{"compound": "gas-phase reaction WF5(OtBu) → WF5 + OtBu", "method": "PBE0-D3(BJ)", "d(W-O) to the leaving ligand in the reactant [Å]": 1.795, "total bond order to the leaving ligand (Wiberg-Mayer analysis)": 1.18, "inverse compliance constant of the breaking bond [N/m]": 593, "sum of Bader atomic charges over the leaving ligand in the reactant [e]": -0.35, "vertical electronic dissociation energy (unrelaxed fragments) [kJ/mol]": 520}